Computed values

With DFT-HSE06, we obtain for Al₂Se₃ (Cc, no. 9) a computed band gap of 2.94 eV. In experiments on Al2Se3 (Cc), the band gap is 3.1 eV (α, monoclinic).
With r2SCAN+rVV10, we obtain for Sr₂Ag₃In (Cm, no. 8) a formation energy of -0.33 eV/atom.
With r2SCAN+rVV10, we obtain for the (310) surface of Mg₄CdTe₅ (I-4, no. 82) a surface energy of 0.53 J/m2.
Calculations on the (001) surface of ZnIn₂GeN₄ (I-42m, no. 121) with DFT-r2SCAN (remark: may be polar) yield a surface energy of 2.24 J/m2.
With DFT-r2SCAN, we obtain for the (110) surface of Tb₅Zn₄In (P4/mmm, no. 123) an adsorption energy of whole NH3 in r2SCAN of -1.03 eV.
Calculations on v_Se× in Zn₄TeSe₃ (R3m, no. 160) (Se-rich) with r2SCAN+rVV10 yield a formation energy of 3.88 eV.
With r2SCAN+rVV10, against HSE06's band edges, we obtain for P_S in RbScS₂ (R-3m, no. 166) a defect's deepest level, from the nearer band edge of 1.07 eV, a defect's donor level, below the conduction-band bottom of 1.88 eV and a dopant acceptor level above the valence-band top of 1.07 eV.
Calculations on the (100) surface of Ag₃SnTe₄ (I-42m, no. 121) with DFT-r2SCAN yield a surface energy of 0.27 J/m2.